formula; space group; method; result
Li3Co3(PO4)4; P1; r²SCAN+U; "number of electrons in occupied 3d states per Co atom 6.8; occupied Co 3d band center relative to the valence band maximum -4.37 eV; number of electrons in occupied 3p states per P atom 1.0; occupied P 3p band center relative to the valence band maximum -5.16 eV; number of electrons in occupied 2p states per O atom 5.1; occupied O 2p band center relative to the valence band maximum -3.03 eV"
MnHfO4; P2/c, monoclinic; r²SCAN+U; "number of electrons in occupied 3d states per Mn atom 4.8; occupied Mn 3d band center relative to the valence band maximum -3.91 eV; number of electrons in occupied 5d states per Hf atom 1.6; occupied Hf 5d band center relative to the valence band maximum -3.61 eV; number of electrons in occupied 2p states per O atom 4.9; occupied O 2p band center relative to the valence band maximum -2.82 eV"
Ca2Ru2As2N; C2/m, monoclinic; r2SCAN; "number of electrons in occupied 4d states per Ru atom 7.2; occupied Ru 4d band center relative to the Fermi level -3.22 eV; number of electrons in occupied 4s states per As atom 1.7; occupied As 4s band center relative to the Fermi level -11.96 eV; number of electrons in occupied 4p states per As atom 3.9; occupied As 4p band center relative to the Fermi level -4.04 eV"
Y6Rh5Ag; Immm, orthorhombic; r2SCAN; "number of electrons in occupied 4d states per Y atom 2.0; occupied Y 4d band center relative to the Fermi level -2.42 eV; number of electrons in occupied 4d states per Rh atom 8.4; occupied Rh 4d band center relative to the Fermi level -2.42 eV; number of electrons in occupied 4d states per Ag atom 9.7; occupied Ag 4d band center relative to the Fermi level -5.61 eV"
LiLaSn2; Cmcm, orthorhombic; r2SCAN; "number of electrons in occupied 5p states per Sn atom 2.9; occupied Sn 5p band center relative to the Fermi level -2.51 eV"
C10H12Cl2CuO6; C2/c; r²SCAN+rVV10; "number of electrons in occupied 3d states per Cu atom 9.2; occupied Cu 3d band center relative to the valence band maximum -2.50 eV; number of electrons in occupied 1s states per H atom 0.6; occupied H 1s band center relative to the valence band maximum -5.30 eV; number of electrons in occupied 2p states per C atom 2.5; occupied C 2p band center relative to the valence band maximum -5.58 eV"
UH4I5; I4, tetragonal; r²SCAN+rVV10; "number of electrons in occupied 6d states per U atom 2.7; number of electrons in occupied 5f states per U atom 2.9; occupied U 5f band center relative to the valence band maximum -0.83 eV; number of electrons in occupied 1s states per H atom 1.0; occupied H 1s band center relative to the valence band maximum -4.39 eV; number of electrons in occupied 5p states per I atom 5.0"
Cs3(B12Cl12)I; R-3m, rhombohedral; r2SCAN; "number of electrons in occupied 5p states per Cs atom 6.0; occupied Cs 5p band center relative to the valence band maximum -7.83 eV; number of electrons in occupied 2p states per B atom 2.3; number of electrons in occupied 5p states per I atom 5.8; occupied I 5p band center relative to the valence band maximum -0.13 eV; number of electrons in occupied 3p states per Cl atom 5.3"
SrCu2AlSe4; I-42m, tetragonal; r2SCAN; "number of electrons in occupied 3d states per Cu atom 9.7; occupied Cu 3d band center relative to the Fermi level -2.17 eV; number of electrons in occupied 3p states per Al atom 1.7; number of electrons in occupied 4p states per Se atom 4.9; occupied Se 4p band center relative to the Fermi level -3.00 eV"
C3H4N9O3Rb; P-1, triclinic; r²SCAN+rVV10; "number of electrons in occupied 4p states per Rb atom 6.0; occupied Rb 4p band center relative to the valence band maximum -7.78 eV; number of electrons in occupied 2p states per C atom 2.4; occupied C 2p band center relative to the valence band maximum -5.20 eV; number of electrons in occupied 2p states per O atom 4.6; occupied O 2p band center relative to the valence band maximum -3.00 eV"
LaAg3; P6_3/mmc, hexagonal; r2SCAN; "number of electrons in occupied 5d states per La atom 2.2; occupied La 5d band center relative to the Fermi level -1.94 eV; number of electrons in occupied 4f states per La atom 0.1; occupied La 4f band center relative to the Fermi level -2.19 eV; number of electrons in occupied 4d states per Ag atom 9.8; occupied Ag 4d band center relative to the Fermi level -4.90 eV"
Zr5GeBi2; Pbam, orthorhombic; r2SCAN; "number of electrons in occupied 4d states per Zr atom 3.2; occupied Zr 4d band center relative to the Fermi level -1.83 eV; number of electrons in occupied 4s states per Ge atom 1.4; occupied Ge 4s band center relative to the Fermi level -8.98 eV; number of electrons in occupied 4p states per Ge atom 3.0; occupied Ge 4p band center relative to the Fermi level -2.79 eV"